Simulation summary

Crystal & Symmetry & Case & Functional & Remark & Result \\
\hline
GdNiO3 & Pnma & S substituting for O (4-fold site), 1 in 24 & GGA-PBEsol & doubtful & net spin moment of the cell 60.32 μB \\
Li2MgI4 & Cmmm & Se substituting for I (5-fold site), 1 in 16 & GGA-PBEsol & - & net spin moment of the cell 0.994 μB; largest spin moment on one atom 0.335 μB \\
Zn4SSe3 & P-4m2, no. 115 & Cu incorporated on the Zn sublattice (next to 4 Se), 1-in-16 replacement & HSE & doubtful & net spin moment of the cell 1 μB; largest spin moment on one atom 0.261 μB \\
Cs2NaFeBr6 & I4/mmm, no. 139 & Rb incorporated on the Cs sublattice, 1-in-6 replacement & r²SCAN & not the ground state & net spin moment of the cell 15 μB; largest spin moment on one atom 4.009 μB \\